With r²SCAN+rVV10, we obtain for a (1 0 -1)-oriented surface of monoclinic barium copper indium sulfide BaCuInS3 (Cm) (remark: may be polar) a surface energy per unit area of 0.53 J/m^2.